First-principles data

Cl₃FK₂V (010) surface (#71), film 4.9 angstroms in thickness by PBEsol (remark: not the ground state) → max. atomic spin moment ms 2.293 μ_B
CdO₆Sr₂Te (010) surface (#12), film 5.7 angstroms in thickness by r²SCAN+D4 → surface formation energy 1.3 J m-2
Bi₂SnZn (#122) by PBEsol → DOS near EF (about ±0.4 eV) 0.155 states/eV per atom
MgO₆V₂ (001) surface (#15), film 5.4 angstroms in thickness by r²SCAN+rVV10 → surface formation energy 0.9 J m-2
AlAs₂Zr₆, (10-10) film, approximately 13 Å thick, indexed in the ordered unit cell, with Hf on the outermost Zr sites by PBEsol → DOS near EF (about ±0.2 eV) 0.967 states/eV per atom
Cu₂Mg₃PdY₃ (101̄0) surface (#189), film 6.4 angstroms in thickness by v2-sregTM → electron work function 3.1 eV
TiV2Ru (F-43m), (110) surface, 4.2 Å film by r²SCAN → electron work function 4.4 eV
D019 Fe₃Ga by PBEsol+DMFT → largest local d moment surviving at long times in the paramagnet 1.457 μ_B, maximum instantaneous local moment of a d shell 2.183 μ_B